Formula & Symmetry & Case & Theory & Calculated minimum vertical band gap [eV] & measured \\
\hline
ZrSSe & - & free-standing 2D crystal & HSE06 hybrid DFT & 1.616 & - \\
BaPbZr2O6 & Amm2 & +3% biaxial strain in the (001) plane & AM05 & 3.477 & - \\
rhombohedral InSe & #160 & +1.5% biaxial strain parallel to (0001), zero out-of-plane strain & B3LYP & 1.012 & unstrained InSe (rhombohedral, R3m): smallest direct gap = 1.35 eV \\
WMo3Se8 & Pmm2 & - & HSE06@PBE & 1.585 & - \\
tetragonal CuSn2SbF8 & #99 & - & DFT-LDA & 1.435 & - \\
tetragonal SnSi2Ge3 & #119 & +3% biaxial strain parallel to (001), zero out-of-plane strain & HSE06 hybrid DFT & 0.627 & - \\
orthorhombic HfSi2O6 & #21 & under 3 GPa & B3LYP & 7.216 & - \\
orthorhombic La3NbO7 & #63 & - & HSE06@PBE & 4.868 & - \\